First-principles data

MgSc2Ir (110) surface [No. 225], 9.4 Å thick layer by DFT-PBEsol -> mean density of states in a window of roughly ±0.2 eV centred on EF 0.986 states/eV per atom
LaTeSe2O [P4/nmm], (100) surface, 8.2 Å film by DFT-PBEsol -> mean density of states in a window of roughly ±0.2 eV centred on EF 0.303 states/eV per atom
Co3PtPd (11-20) surface [No. 160], 6.6 Å thick layer by DFT-r2SCAN -> mean density of states in a window of roughly ±0.2 eV centred on EF 0.785 states/eV per atom, spin polarisation near the Fermi level -62.84 %, largest local magnetic moment (spin contribution) 2.203 Bohr magnetons
Pd4Au3 (010) surface [No. 71], 7.9 Å thick layer by DFT-r2SCAN -> mean density of states in a window of roughly ±0.2 eV centred on EF 1.076 states/eV per atom
Sc2HfGa (110) surface [No. 123], 9.0 Å thick layer by r2SCAN+SOC -> mean density of states in a window of roughly ±0.2 eV centred on EF 1.088 states/eV per atom
SrIn8 [No. 139] by r2SCAN+D4 -> mean density of states in a window of roughly ±0.2 eV centred on EF 0.420 states/eV per atom
Cu5Zn2Al (100) surface [No. 139], 5.6 Å thick layer by DFT (LDA) (remark: doubtful) -> mean density of states in a window of roughly ±0.2 eV centred on EF 0.280 states/eV per atom
ZrTiSi [P4/nmm], (100) surface, 7.5 Å film by BEEF-vdW -> mean density of states in a window of roughly ±0.2 eV centred on EF 1.242 states/eV per atom
TiCu2, slab model of the (10-10) surface, thickness ≈ 7 Å, Ir substituted for the outermost Cu by DFT-HSE06 -> mean density of states in a window of roughly ±0.2 eV centred on EF 0.604 states/eV per atom
BaRh2B2 [I4/mmm] by DFT-HSE06 -> mean density of states in a window of roughly ±0.2 eV centred on EF 0.171 states/eV per atom
Mg3TiRh4 (11-20) surface [No. 166], 10.9 Å thick layer by vdW-DF-C09 -> mean density of states in a window of roughly ±0.2 eV centred on EF 0.478 states/eV per atom
La2NBi (100) surface [No. 129], 7.2 Å thick layer by r2SCAN+SOC -> mean density of states in a window of roughly ±0.2 eV centred on EF 0.279 states/eV per atom
AuAg4Zn4 (110) surface [No. 139], 6.2 Å thick layer by DFT-r2SCAN -> mean density of states in a window of roughly ±0.2 eV centred on EF 0.341 states/eV per atom
Hf3Zr2N4 (110) surface [No. 12], 9.0 Å thick layer by DFT-PBEsol -> mean density of states in a window of roughly ±0.2 eV centred on EF 0.529 states/eV per atom
Fe2Co3Ni2, slab model of the (100) surface, ca. 8 Å thick, in the ordered crystal's own setting, outermost Fe sites occupied by Ru by DFT-PBEsol -> mean density of states in a window of roughly ±0.2 eV centred on EF 1.127 states/eV per atom, spin polarisation near the Fermi level -31.49 %, largest local magnetic moment (spin contribution) 2.655 Bohr magnetons
HfAuAl (10-10) surface [No. 189], 5.8 Å thick layer by DFT-r2SCAN -> mean density of states in a window of roughly ±0.2 eV centred on EF 0.896 states/eV per atom